Task: estimate the r2SCAN+rVV10 result for 1,2-ethanedithiol adsorbed on a-Al2O3 slab with 7.2 surface OH per nm² (in-plane cell area 1.11 nm²) (remark: one patch of a glass that a learned potential made; the slab has a lower form).
Answer: shortest distance from the molecule's S to the surface's Al 2.54 angstrom, shortest distance from the molecule's H to the surface's O 1.81 angstrom and net charge of the adsorbed molecule by Bader charge analysis -0.01 e